First-principles data

r2SCAN run on Rb2Pd3PtO6 (R-3m) finished: formation energy = -0.93 eV/atom
r2SCAN run on monoclinic Y2PdGa (P21/m, monoclinic) finished: formation energy = -0.80 eV/atom
r2SCAN run on melilite-type Sm2Be2GeO7 finished: electron occupation of the 2p subshell per oxygen atom = 5.0, centroid of the occupied O 2p PDOS (E_VBM = 0) = -2.03 eV
r2SCAN run on tetragonal IrCuSn4 (I4/mcm, tetragonal) finished: EFG Vzz (Cu) = -4.31 ×10²¹ V/m², Cu quadrupolar asymmetry parameter ηQ = 0.00, unsigned quadrupole coupling constant (QCC) of Cu = 22.9 MHz, highest zero-field quadrupole resonance frequency of the Cu nuclei = 11.5 MHz, EFG Vzz (Sn) = -4.35 ×10²¹ V/m², Sn quadrupolar asymmetry parameter ηQ = 0.95